Simulation summary

| crystal | case | method | remark | log10 of the equilibrium fractional coverage by the intact molecule, ignoring reactions (250 °C) |
|---|---|---|---|---|
| amorphous SiO2 with 4.1 OH per 100 Å² of surface | tricarbonyl(trimethylenemethane)ruthenium adsorbed on a full inhibitor layer of HCOOH (bound by HCOOH + OH* → CHO2* + H2O; 4.1 per nm²), 10 Pa gas pressure, 1.45 nm² cell | transition-state theory on optB88-vdW//r2SCAN+rVV10 | not checked against measurements; one patch of a glass that a learned potential made; the slab has a lower form; with estimated vibrations | -7.8 |